Calculated properties

Formula  Symmetry  Method  Result
FeGaCm<sub>3</sub>S<sub>7</sub>  P6<sub>3</sub>, No. 173  r²SCAN  total magnetization 0.00 μB per formula unit
FeHfMnTi  F-43m, No. 216  r²SCAN  volume-normalised absorption cross-section of a small spherical particle in water over 400–700 nm 16 μm²/μm³; volume-normalised absorption cross-section of a small spherical particle in water over 700–1350 nm 8.4 μm²/μm³
RbLiPaS3  Cmcm  r2SCAN+rVV10  m<sub>e</sub>* along a 4.6 m_0; electron effective mass m<sub>e</sub>* along the c direction 7.6 m_0; electron effective mass along [010] 25 m_0
GaTe<sub>4</sub>Zr<sub>2</sub>  C2/m, No. 12  r2SCAN+rVV10  ⟨V<sub>Bader</sub>⟩(Ga) 22.5 Å3; ⟨V<sub>Bader</sub>⟩(Zr) 15.4 Å3; ⟨V<sub>Bader</sub>⟩(Te) 40.1 Å3
Y2Zn4Al3  Cmce  r²SCAN  Y 4d PDOS per atom integrated over occupied states 2.5; normalized first moment of the occupied Y 4d projected density of states about E<sub>F</sub> -2.02 eV; Zn 3d PDOS per atom integrated over occupied states 9.9; normalized first moment of the occupied Zn 3d projected density of states about E<sub>F</sub> -7.60 eV; Al 3p PDOS per atom integrated over occupied states 2.9; normalized first moment of the occupied Al 3p projected density of states about E<sub>F</sub> -3.07 eV
Mn<sub>2</sub>NiTe<sub>4</sub>  Fd-3m, No. 227  r²SCAN  density of states at the Fermi level with spin-orbit coupling 0.58 per eV per atom
C<sub>14</sub>H<sub>20</sub>N<sub>2</sub>NiO<sub>8</sub>S<sub>2</sub>  P-1, No. 2  r2SCAN+rVV10  C 2p PDOS per atom integrated over occupied states 2.6; band center ε_2p − E<sub>VBM</sub> of occupied C states -5.78 eV; O 2p PDOS per atom integrated over occupied states 4.9; band center ε_2p − E<sub>VBM</sub> of occupied O states -4.39 eV; S 3p PDOS per atom integrated over occupied states 3.8; band center ε_3p − E<sub>VBM</sub> of occupied S states -3.32 eV
Mg<sub>3</sub>NiY<sub>4</sub>  P4/mmm, No. 123  r²SCAN  net spin moment 0.1 μ_B/atom